Simulation summary

Crystal & Symmetry & System & Method & Remark & Result \\
\hline
Ni3Al & Pm-3m & interstitial C, under 1 bar each of CH4 and H2, if no compound forms & RPBE on rescaled r2SCAN geometries & not checked against measurements; run without spin, though r2SCAN would give the crystal moments; beyond the dilute limit, so only a formal value & log10 of the carbon solubility (atoms per host atom) at 400 °C -0.8; log10 of the carbon solubility (atoms per host atom) at 800 °C 1.4 \\
titanium & P6$_{3}$/mmc, #194 & C–vacancy complex, vacancies in thermal equilibrium, CH$_{4}$ and H$_{2}$ partial pressures of 1 bar each, neglecting compound formation & r2SCAN+rVV10 on rescaled r2SCAN geometries & not checked against measurements; a site further from the vacancy may bind it more & log10 of the carbon solubility (atoms per host atom) at 100 °C -12.0; log10 of the carbon solubility (atoms per host atom) at 400 °C -4.0 \\
tantalum nitride & P$\bar{6}$m2, #187 & C$_{\mathrm{i}}$, C kicks out one N and occupies its site, CH$_{4}$ and H$_{2}$ partial pressures of 1 bar each, neglecting compound formation & r2SCAN+rVV10 on rescaled r2SCAN geometries & not checked against measurements & log10 of the carbon solubility (atoms per host atom) at 100 °C -87.3; log10 of the carbon solubility (atoms per host atom) at 400 °C -45.8; log10 of the carbon solubility (atoms per host atom) at 800 °C -26.3 \\
TiAl & P4/mmm & interstitial C, under 1 bar each of CH4 and H2, if no compound forms & r2SCAN+rVV10 on rescaled r2SCAN geometries & not checked against measurements; run without spin, though r2SCAN would give the crystal moments; beyond the dilute limit, so only a formal value & log10 of the carbon solubility (atoms per host atom) at 100 °C 4.0; log10 of the carbon solubility (atoms per host atom) at 400 °C 4.4; log10 of the carbon solubility (atoms per host atom) at 800 °C 4.8 \\
dititanium nitride & P4$_{2}$/mnm, #136 & C$_{\mathrm{i}}$, C kicks out one N and occupies its site, CH$_{4}$ and H$_{2}$ partial pressures of 1 bar each, neglecting compound formation & RPBE on rescaled r2SCAN geometries & not checked against measurements; the lowest interstitial has a host atom off its site, which may take a high barrier to reach; in the undisturbed crystal it would dissolve less, bind to vacancies much more strongly and perhaps move faster & log10 of the carbon solubility (atoms per host atom) at 100 °C -3.3 \\
platinum & Fm$\bar{3}$m, #225 & C–vacancy complex, vacancies in thermal equilibrium, CH$_{4}$ and H$_{2}$ partial pressures of 1 bar each, neglecting compound formation & r2SCAN+rVV10 on rescaled r2SCAN geometries & not checked against measurements; run without spin, though r2SCAN would give the crystal moments & log10 of the carbon solubility (atoms per host atom) at 100 °C -35.4; log10 of the carbon solubility (atoms per host atom) at 400 °C -16.9; log10 of the carbon solubility (atoms per host atom) at 800 °C -8.1 \\
Ni3Si & Pm-3m & interstitial C, under 1 bar each of CH4 and H2, if no compound forms & r2SCAN+rVV10 on rescaled r2SCAN geometries & not checked against measurements & log10 of the carbon solubility (atoms per host atom) at 100 °C -28.5; log10 of the carbon solubility (atoms per host atom) at 400 °C -13.8; log10 of the carbon solubility (atoms per host atom) at 800 °C -6.8 \\
titanium monosilicide & Pnma, #62 & C$_{\mathrm{i}}$, in equilibrium with CH$_{4}$ and H$_{2}$ at 1 bar each, compound phases excluded & r2SCAN+rVV10 on rescaled r2SCAN geometries & not checked against measurements & log10 of the carbon solubility (atoms per host atom) at 100 °C -28.3; log10 of the carbon solubility (atoms per host atom) at 400 °C -13.3; log10 of the carbon solubility (atoms per host atom) at 800 °C -6.1 \\
palladium & Fm$\bar{3}$m, #225 & C$_{\mathrm{i}}$, in equilibrium with CH$_{4}$ and H$_{2}$ at 1 bar each, compound phases excluded & PBEsol on rescaled r2SCAN geometries & the same calculation in r2SCAN missed its lab check on heats of solution; run without spin, though r2SCAN would give the crystal moments; beyond the dilute limit, so only a formal value & log10 of the carbon solubility (atoms per host atom) at 800 °C -0.3 \\
copper dialuminide & I4/mcm, #140 & C$_{\mathrm{i}}$, in equilibrium with CH$_{4}$ and H$_{2}$ at 1 bar each, compound phases excluded & RPBE on rescaled r2SCAN geometries & not checked against measurements & log10 of the carbon solubility (atoms per host atom) at 100 °C -24.9; log10 of the carbon solubility (atoms per host atom) at 400 °C -11.7; log10 of the carbon solubility (atoms per host atom) at 800 °C -5.3 \\
iron & Im$\bar{3}$m, #229 & C–vacancy complex, ferromagnetic phase, vacancy content at equilibrium, exposed to 1 bar of CH$_{4}$ and 1 bar of H$_{2}$, barring compound precipitation & r2SCAN on rescaled RPBE geometries & not checked against measurements; this functional tends to overestimate metals' moments & log10 of the carbon solubility (atoms per host atom) at 100 °C -37.4; log10 of the carbon solubility (atoms per host atom) at 400 °C -18.0; log10 of the carbon solubility (atoms per host atom) at 800 °C -8.7 \\
nickel & Fm$\bar{3}$m, #225 & C$_{\mathrm{i}}$, ferromagnetic host, exposed to CH$_{4}$ and H$_{2}$ at 1 bar each, provided no compound precipitates & PBEsol on rescaled RPBE geometries & the same calculation in RPBE missed its lab check on heats of solution & log10 of the carbon solubility (atoms per host atom) at 100 °C -15.1; log10 of the carbon solubility (atoms per host atom) at 400 °C -6.1 \\
ruthenium monosilicide & Pm$\bar{3}$m, #221 & C$_{\mathrm{i}}$, in equilibrium with CH$_{4}$ and H$_{2}$ at 1 bar each, compound phases excluded & RPBE on rescaled r2SCAN geometries & not checked against measurements & log10 of the carbon solubility (atoms per host atom) at 100 °C -53.5; log10 of the carbon solubility (atoms per host atom) at 400 °C -27.3; log10 of the carbon solubility (atoms per host atom) at 800 °C -15.0 \\
titanium trialuminide & I4/mmm, #139 & C$_{\mathrm{i}}$, in equilibrium with CH$_{4}$ and H$_{2}$ at 1 bar each, compound phases excluded & r²SCAN & not checked against measurements; beyond the dilute limit, so only a formal value & log10 of the carbon solubility (atoms per host atom) at 800 °C -1.0 \\
rhodium & Fm$\bar{3}$m, #225 & C–vacancy complex, vacancies in thermal equilibrium, CH$_{4}$ and H$_{2}$ partial pressures of 1 bar each, neglecting compound formation & r²SCAN & not checked against measurements & log10 of the carbon solubility (atoms per host atom) at 100 °C -37.5; log10 of the carbon solubility (atoms per host atom) at 400 °C -18.1; log10 of the carbon solubility (atoms per host atom) at 800 °C -8.8 \\
ruthenium & P6$_{3}$/mmc, #194 & C$_{\mathrm{i}}$, in equilibrium with CH$_{4}$ and H$_{2}$ at 1 bar each, compound phases excluded & r²SCAN & this method missed its lab check on heats of solution & log10 of the carbon solubility (atoms per host atom) at 100 °C -29.8; log10 of the carbon solubility (atoms per host atom) at 400 °C -14.2; log10 of the carbon solubility (atoms per host atom) at 800 °C -6.8 \\
rhodium aluminide & Pm$\bar{3}$m, #221 & C$_{\mathrm{i}}$, in equilibrium with CH$_{4}$ and H$_{2}$ at 1 bar each, compound phases excluded & r²SCAN & not checked against measurements & log10 of the carbon solubility (atoms per host atom) at 100 °C -68.2; log10 of the carbon solubility (atoms per host atom) at 400 °C -35.5; log10 of the carbon solubility (atoms per host atom) at 800 °C -20.0 \\